DFT results

Within r2SCAN+rVV10, a short-circuited ZrN(111)/HfO$_2$(001)/ZrN(111) capacitor with a polar Pca2_1 film and N-terminated electrodes (8 cation planes thick, rock-salt ZrN strained to fit the film, abrupt single-domain model, polarization counted from cubic fluorite, at the interface that the polarization points toward) (remark: not checked against measurements; the electrode is strained by up to 6.9%; an electrode reconstructed) is found to have an areal number density of film O to electrode Zr contacts of 3.8 per nm², a minimum d(O–Zr) across the interface (film O, electrode Zr) of 2.19 angstrom, a mean separation of film O and electrode Zr atoms in contact across the interface of 2.19 angstrom, an areal number density of film Hf to electrode N contacts of 19.1 per nm², a minimum d(Hf–N) across the interface (film Hf, electrode N) of 2.31 angstrom and a mean separation of film Hf and electrode N atoms in contact across the interface of 2.61 angstrom.